Simulation summary

r2SCAN+D3(BJ)-ATM run on orthorhombic HfVMo14 (space group #65), neutral missing Mo atom (Va_Mo) (site 2 of 6), 32-atom simulation cell finished: density of states within about 0.4 eV of the Fermi energy = 0.637 states/eV per atom